First-principles data

When Ta2CrSe4Te2 (P3m1) is calculated with rVV10 (remark: not the ground state; doubtful), the DOS within ~0.4 eV of EF is 0.660 states/eV per atom.

When an Y dopant on a Sr site in SrLa₂Ag (P4mm, No. 99) (1/8 substitution) is calculated with GGA-PBEsol, the DOS within ~0.4 eV of EF is 1.185 states/eV per atom.

We ran r2SCAN+SOC on neutral F in an interstitial position in BaCuAs (P6₃/mmc, No. 194) (24-site supercell) and found that its DOS within ~0.4 eV of EF is 0.187 states/eV per atom.

When a Fe dopant on a Pt site in ZrPtIn₅ (P4/mmm, No. 123) (1/4 substitution) is calculated with GGA-PBEsol, the DOS within ~0.4 eV of EF is 0.483 states/eV per atom, the near-EF spin polarization is -2.57 % and the largest single-site spin moment (m_max) is 0.475 μB.

We ran GGA-PBEsol on PtAu₄Ag (Cmmm, No. 65) and found that its DOS within ~0.4 eV of EF is 0.310 states/eV per atom.

We ran GGA-PBEsol on TiRh₆Al₅ (Cmmm, No. 65) and found that its DOS within ~0.4 eV of EF is 0.479 states/eV per atom, its GH is 82.72 GPa, its Young's modulus E in the Hill approximation is 219.7 GPa, its νH is 0.328, its aggregate compressional wave velocity VP is 6.245 km s⁻¹ and its polycrystalline shear wave velocity is 3.161 km s⁻¹.

We ran GGA-PBEsol on Mg4Ag3Sn (R-3m) and found that its DOS within ~0.4 eV of EF is 0.280 states/eV per atom.

When TaFe4Zn (F-43m) is calculated with GGA-PBEsol, the DOS within ~0.4 eV of EF is 0.812 states/eV per atom, the near-EF spin polarization is -9.71 % and the largest single-site spin moment (m_max) is 1.541 μB.

We ran HSE06 hybrid DFT on a neutral Si vacancy (next to 2 Ge, 2 Mo and 2 V) in VMo₃Ge₅Si₃ (Pm, No. 6) (24-site supercell) and found that its DOS within ~0.4 eV of EF is 0.333 states/eV per atom.

We ran GGA-PBEsol on W substituting for Zr (site 2 of 2) in ScZr3Rh12 (P4/mmm) (1 in 6) and found that its DOS within ~0.4 eV of EF is 0.865 states/eV per atom.

We ran r2SCAN meta-GGA on In₃Te₂S₂ (P1̄, No. 2) and found that its DOS within ~0.4 eV of EF is 0.235 states/eV per atom.

We ran GGA-PBEsol on a neutral Ge vacancy (next to 2 Ge and 8 Nb) in Nb4WGe3 (C2/c) (32-atom cell) (remark: doubtful: the average over energy may be far from the value at the Fermi level itself, and can even change the other way) and found that its DOS within ~0.4 eV of EF is 0.550 states/eV per atom.

When β1-Ni₃Si is calculated with DFT-LDA, the DOS within ~0.4 eV of EF is 0.641 states/eV per atom.

When Zr2Fe3Rh (P63/mmc) is calculated with GGA-PBEsol (remark: doubtful), the DOS within ~0.4 eV of EF is 0.997 states/eV per atom and the largest single-site spin moment (m_max) is 1.559 μB.

We ran GGA-PBEsol on ScHfZr₆ (P6̄m2, No. 187) and found that its DOS within ~0.4 eV of EF is 0.977 states/eV per atom.

We ran optB88-vdW on neutral interstitial Pt in Hf₂PtAl₂ (P4/mbm, No. 127) (40-site supercell) and found that its DOS within ~0.4 eV of EF is 0.341 states/eV per atom.